crystal; symmetry; case; theory; volume [Å³ per atom]
tetragonal Cd₂SSe; No. 123; -; revPBE; 23.0
orthorhombic In₂Al₂PAs₃; No. 25; -; SevenNet-l3i5 (machine-learned potential); 25.7
rhombohedral BaAl₂ZrO₆; No. 155; at 4 GPa; SevenNet-l3i5 (machine-learned potential); 10.9
orthorhombic TaNb₃N₄; No. 44; under biaxial strain of -2.4% in the (001) plane; MACE-MPA-0 (machine-learned potential); 10.5